DFT results

orthorhombic B₄N₃Sb [Amm2] was studied in v2-sregTM, where its density of electronic states g(E) within roughly 0.2 eV on either side of the Fermi level equals 0.170 states/eV per atom.